Within r²SCAN, a Si dangling bond (backed by three O) near the interface of SiO2 on Si(001) (3.1 Å into the amorphous SiO2 from interface 1, total charge 0, reaction: Si• + HF → Si-F + H) (remark: one path at one site in one model; not checked against measurements) is found to have a forward energy barrier of 0.85 eV. Within r²SCAN, a Si dangling bond backed by three C near the nitrided SiO2/4H-SiC interface on the polar faces (0.7 Å into the 4H-SiC from interface 1, the Si face, (0001), of 4H-SiC against nitrided SiO2, total charge 0, reaction: Si• + HCl → Si-Cl + H) (remark: one path at one site in one model; not checked against measurements) is found to have a forward energy barrier of 0.15 eV, a reverse energy barrier of 0.59 eV and a reaction energy ΔE_r (E_FS − E_IS) of -0.44 eV.